Crystal	Space group	Method	Calculated band gap [eV]
HfSSe	P3m1	GW (G₀W₀@r2SCAN)	1.69